Simulation summary

According to DFT-r2SCAN, HfGe2 (space group Fddd) has a mean density of states in a window of roughly ±0.2 eV centred on E_F of 0.326 states/eV per atom, an intraband plasma frequency ω_p (isotropic average) of 5.956 eV and an orientation-averaged ρλ product of 12.55 10⁻¹⁶ Ω m². According to DFT-HSE06, MoAs (space group P-6m2) (-1% uniaxial strain along [0001]) has a mean density of states in a window of roughly ±0.2 eV centred on E_F of 0.335 states/eV per atom and a Fermi velocity averaged over the Fermi surface of 6.904 10⁵ m/s. According to DFT-r2SCAN, Ta₃W₅ (space group Im3̄m) has a mean density of states in a window of roughly ±0.2 eV centred on E_F of 0.507 states/eV per atom, a Hill shear modulus of 96.30 GPa, a VRH Young's modulus of 258.7 GPa, a C11 of 429.1 GPa, a C12 of 197.9 GPa and a C44 of 85.20 GPa. According to DFT-HSE06, BaCaZn₂Ge₂ (space group P3̄m1) has a mean density of states in a window of roughly ±0.2 eV centred on E_F of 0.114 states/eV per atom, a Hill shear modulus of 38.36 GPa, a VRH Young's modulus of 90.72 GPa, a C11 of 124.9 GPa, a C12 of 21.73 GPa and a C13 of 25.37 GPa. At the DFT-PBEsol level, CaCuGa₂Si (space group Imm2) shows a mean density of states in a window of roughly ±0.2 eV centred on E_F of 0.195 states/eV per atom, a Hill shear modulus of 45.92 GPa, a VRH Young's modulus of 115.5 GPa, an intraband plasma frequency ω_p (isotropic average) of 4.697 eV, an orientation-averaged ρλ product of 20.16 10⁻¹⁶ Ω m² and a Hill-averaged Poisson ratio of 0.258. According to OFR2, WNi₂ (space group Immm) (-1% biaxial strain in the (001) plane) has a mean density of states in a window of roughly ±0.2 eV centred on E_F of 0.590 states/eV per atom and a Fermi velocity averaged over the Fermi surface of 4.158 10⁵ m/s. According to DFT (LDA), TiNi₄ (space group I4/m) has a mean density of states in a window of roughly ±0.2 eV centred on E_F of 1.279 states/eV per atom. At the DFT-HSE06 level, MgLa₃O (space group Pm3̄m) (remark: doubtful) shows a mean density of states in a window of roughly ±0.2 eV centred on E_F of 0.621 states/eV per atom. According to WC, CoNi2Cu (space group P4/mmm) has a mean density of states in a window of roughly ±0.2 eV centred on E_F of 0.791 states/eV per atom, a Fermi velocity averaged over the Fermi surface of 3.548 10⁵ m/s, a spin polarization near the Fermi level of -59.27 % and a maximum local spin moment of 1.711 μB. At the DFT-PBEsol level, SnGe₂C (space group R3m) shows a mean density of states in a window of roughly ±0.2 eV centred on E_F of 0.077 states/eV per atom, a Hill shear modulus of 56.29 GPa, a VRH Young's modulus of 139.4 GPa, a C11 of 172.5 GPa, a C12 of 51.52 GPa and a C13 of 36.95 GPa. At the r²SCAN+D3(BJ) level, SrCu3Ga (space group I4mm) shows a mean density of states in a window of roughly ±0.2 eV centred on E_F of 0.414 states/eV per atom. At the WC level, Ti₂TaAl₃ (space group Cmmm) shows a mean density of states in a window of roughly ±0.2 eV centred on E_F of 0.685 states/eV per atom. According to r²SCAN+rVV10, MgV₂Rh₃ (space group P4/mmm) has a mean density of states in a window of roughly ±0.2 eV centred on E_F of 1.063 states/eV per atom. According to DFT-PBEsol, Y2NBi (space group P4/nmm) has a mean density of states in a window of roughly ±0.2 eV centred on E_F of 0.112 states/eV per atom, a Hill shear modulus of 33.10 GPa, a VRH Young's modulus of 86.83 GPa, a C11 of 129.6 GPa, a C12 of 105.5 GPa and a C13 of 25.07 GPa. At the DFT-HSE06 level, Mg₆ZnSi (space group Pm3̄) (remark: doubtful) shows a mean density of states in a window of roughly ±0.2 eV centred on E_F of 0.203 states/eV per atom. According to DFT-PBEsol, SrCaIr₄Ge₄ (space group Cmmm) (+1.5% biaxial strain in the (001) plane) has a mean density of states in a window of roughly ±0.2 eV centred on E_F of 0.275 states/eV per atom, a strain energy of 6.269 meV per atom and an average of the two in-plane principal stresses (tension taken as positive) of 3.593 GPa.